CdZn4S4Se in I-4m2, P substituting for Se, 1 in 5 by DFT-PBEsol (remark: doubtful) -> substitutional energy 2.0 eV
GaAs, substitutional Br on the As site, 1 in 27 by PET-OMat-S (machine-learned potential) -> substitutional energy 0.6 eV
Ba3V4O13 in C2/c, substitutional Br on the O site (site 1 of 7), 1 in 26 by hybrid DFT (HSE06) -> substitutional energy 3.8 eV
MnIr3Al2 in P4/mmm, substitutional Pb on the Al site, 1 in 8 by DFT (LDA) (remark: doubtful: it includes the strain energy of another functional's geometry) -> substitutional energy 4.9 eV
ScAs in P63/mmc, substitutional Ti on the Sc site, 1 in 16 by MACE-MPA-0 (machine-learned potential) -> substitutional energy 0.9 eV
TaIr3Al2 in P4/mmm, Ga substituting for Al, 1 in 8 by hybrid DFT (HSE06) (remark: doubtful: it includes the strain energy of another functional's geometry) -> substitutional energy 1.1 eV
Ca2Mg3La in P4/mmm, substitutional Sr on the La site, 1 in 4 by PET-OMat-S (machine-learned potential) -> substitutional energy 0.2 eV
CoAl5 in P-3m1, Pb substituting for Al (site 2 of 3), 1 in 20 by rVV10 -> substitutional energy 2.5 eV